{"formula": "C7H8N4S", "sg": "P21", "case": "-3% biaxial strain in the (001) plane, other dimensions held", "xc": "HSE06+D3", "nearest-neighbor distance averaged over all atoms [Å]": 1.187, "shortest bond length from H to its first coordination sphere [Å]": 1.025, "longest H bond length in the first coordination shell [Å]": 1.092}
{"formula": "cubic Mn3Sn", "sg": "Fm-3m", "case": "-4.5% uniaxial deformation along [001], cell otherwise fixed", "xc": "GGA-PBEsol", "remark": "not the ground state; doubtful", "nearest-neighbor distance averaged over all atoms [Å]": 2.571, "shortest bond length from Mn to its first coordination sphere [Å]": 2.571, "longest Mn bond length in the first coordination shell [Å]": 2.571}
{"formula": "V3MoCo3Al", "sg": "P-6m2", "case": "on the lattice of Ti3MoCo3Al", "xc": "r2SCAN meta-GGA", "nearest-neighbor distance averaged over all atoms [Å]": 2.525, "average distance from the V site to its 12 nearest neighbors [Å]": 2.700}
{"formula": "rhombohedral In2Ga2Al3As7", "sg": "R3m", "case": "in the In2Ga2Al3P7 lattice", "xc": "GGA-PBEsol", "nearest-neighbor distance averaged over all atoms [Å]": 2.387, "average distance from the As site to its 4 nearest neighbors [Å]": 2.418}
{"formula": "trigonal LiCrS2", "sg": "P-3m1", "case": "in the LiCrSe2 lattice", "xc": "GGA-PBEsol", "nearest-neighbor distance averaged over all atoms [Å]": 2.537, "average distance from the S site to its 6 nearest neighbors [Å]": 2.616}
{"formula": "orthorhombic Mg2HgS2Te", "sg": "Imm2", "case": "in the Cd2HgS2Te lattice", "xc": "GGA-PBEsol", "nearest-neighbor distance averaged over all atoms [Å]": 2.567, "average distance from the Mg site to its 4 nearest neighbors [Å]": 2.595}
{"formula": "orthorhombic TiAg5", "sg": "Cmmm", "case": "in the MnAg5 lattice", "xc": "r2SCAN meta-GGA", "nearest-neighbor distance averaged over all atoms [Å]": 2.884, "average distance from the Ti site to its 12 nearest neighbors [Å]": 2.887}
{"formula": "tetragonal Mg4CeNdSi4", "sg": "I4/mmm", "case": "shear strain of +2.25% between the [110] and [001] directions", "xc": "GGA-PBEsol", "nearest-neighbor distance averaged over all atoms [Å]": 2.629, "shortest bond length from Si to its first coordination sphere [Å]": 2.279, "longest Si bond length in the first coordination shell [Å]": 2.279}
{"formula": "trigonal NdAlSi2", "sg": "P-3m1", "case": "biaxially strained by +2.4% in the (0001) plane, cell otherwise fixed", "xc": "GGA-PBEsol", "nearest-neighbor distance averaged over all atoms [Å]": 2.626, "shortest bond length from Nd to its first coordination sphere [Å]": 3.040}
{"formula": "In5AlSb3As3", "sg": "P3m1", "case": "on the lattice of Ga5AlSb3As3", "xc": "GGA-PBEsol", "nearest-neighbor distance averaged over all atoms [Å]": 2.532, "average distance from the In site to its 4 nearest neighbors [Å]": 2.567}
{"formula": "monoclinic InAuAs2", "sg": "C2/m", "case": "biaxially strained by +1.6% in the (001) plane, cell otherwise fixed", "xc": "r2SCAN meta-GGA", "nearest-neighbor distance averaged over all atoms [Å]": 2.612, "shortest bond length from As to its first coordination sphere [Å]": 2.500, "longest As bond length in the first coordination shell [Å]": 2.561}
{"formula": "orthorhombic In3GaAs2Sb2", "sg": "Amm2", "case": "biaxially strained by +2% in the (010) plane, cell otherwise fixed", "xc": "r2SCAN meta-GGA", "nearest-neighbor distance averaged over all atoms [Å]": 2.668, "shortest bond length from In to its first coordination sphere [Å]": 2.673, "longest In bond length in the first coordination shell [Å]": 2.840}
{"formula": "orthorhombic BaTl2O4", "sg": "Cmcm", "case": "+1.5% uniaxial deformation along [001], cell otherwise fixed", "xc": "r2SCAN meta-GGA", "nearest-neighbor distance averaged over all atoms [Å]": 2.290, "shortest bond length from Ba to its first coordination sphere [Å]": 2.645, "longest Ba bond length in the first coordination shell [Å]": 3.032}
{"formula": "tetragonal CsAgF4", "sg": "P4/mmm", "case": "in the CsCuF4 lattice", "xc": "r2SCAN meta-GGA", "nearest-neighbor distance averaged over all atoms [Å]": 2.127, "average distance from the Ag site to its 6 nearest neighbors [Å]": 1.956}
{"formula": "monoclinic InGa3Al4N2P6", "sg": "Cm", "case": "shear strain of +3.6% between the [100] and [010] directions", "xc": "r2SCAN meta-GGA", "nearest-neighbor distance averaged over all atoms [Å]": 2.233, "shortest bond length from Al to its first coordination sphere [Å]": 2.311, "longest Al bond length in the first coordination shell [Å]": 2.372}
{"formula": "cubic Pb2FeNbO6", "sg": "Fm-3m", "case": "+2.4% uniaxial deformation along [110], cell otherwise fixed", "xc": "HSE06 hybrid DFT", "remark": "not the ground state", "nearest-neighbor distance averaged over all atoms [Å]": 2.152, "shortest bond length from Fe to its first coordination sphere [Å]": 2.012, "longest Fe bond length in the first coordination shell [Å]": 2.048}
{"formula": "hexagonal Sc3SnO2", "sg": "P63/mmc", "case": "shear strain of +2.25% between the [0001] and [1-100] directions", "xc": "r2SCAN meta-GGA", "nearest-neighbor distance averaged over all atoms [Å]": 2.355, "shortest bond length from Sn to its first coordination sphere [Å]": 2.973, "longest Sn bond length in the first coordination shell [Å]": 3.219}
{"formula": "monoclinic FeTaNbO6", "sg": "Cm", "case": "120° spin spiral", "xc": "GGA-PBEsol", "nearest-neighbor distance averaged over all atoms [Å]": 1.875}
{"formula": "Co3CuSe4S4", "sg": "C2/m", "case": "+4.5% shear strain between [010] and [100]", "xc": "r2SCAN meta-GGA", "nearest-neighbor distance averaged over all atoms [Å]": 2.275, "shortest bond length from Cu to its first coordination sphere [Å]": 2.259, "longest Cu bond length in the first coordination shell [Å]": 2.262}
{"formula": "monoclinic SrCa3Ru2Ga2", "sg": "Cm", "case": "shear strain of +1.12% between the [010] and [100] directions", "xc": "r2SCAN meta-GGA", "nearest-neighbor distance averaged over all atoms [Å]": 2.776, "shortest bond length from Ru to its first coordination sphere [Å]": 2.439, "longest Ru bond length in the first coordination shell [Å]": 2.449}
{"formula": "Pt5SSe8Te", "sg": "P3m1", "case": "+2.25% biaxial strain in the (0001) plane, other dimensions held", "xc": "r2SCAN+D3(BJ)", "nearest-neighbor distance averaged over all atoms [Å]": 2.540, "shortest bond length from Pt to its first coordination sphere [Å]": 2.477, "longest Pt bond length in the first coordination shell [Å]": 2.633}
{"formula": "tetragonal Hg8Ag", "sg": "I4/mmm", "case": "in the Au8Ag lattice", "xc": "r2SCAN meta-GGA", "nearest-neighbor distance averaged over all atoms [Å]": 2.882, "average distance from the Hg site to its 12 nearest neighbors [Å]": 2.919}
{"formula": "hexagonal Ni8AgAu3", "sg": "P-6m2", "case": "in the Ni8AgIn3 lattice", "xc": "GGA-PBEsol", "nearest-neighbor distance averaged over all atoms [Å]": 2.480, "average distance from the Au site to its 11 nearest neighbors [Å]": 2.637}
{"formula": "tetragonal Ag6SnSO8", "sg": "I41/amd", "case": "biaxially strained by +2% in the (110) plane, cell otherwise fixed", "xc": "r2SCAN meta-GGA", "nearest-neighbor distance averaged over all atoms [Å]": 1.925, "shortest bond length from S to its first coordination sphere [Å]": 1.486, "longest S bond length in the first coordination shell [Å]": 1.486}